Q: What does RPBE on r2SCAN geometries give for dissolved Ag in HfC in Fm-3m (rich limits set by the pure elements or spontaneous vacancies, ignoring other compounds) (remark: the same calculation in r2SCAN missed its lab check; this route is in doubt)?
A: The Q (V_Hf mechanism, equilibrium, Hf-rich, from the most stable site) is 13.11 eV and the equilibrium activation energy Q for diffusion via Hf vacancies in the C-rich limit, measured from its lowest-energy site is 9.75 eV.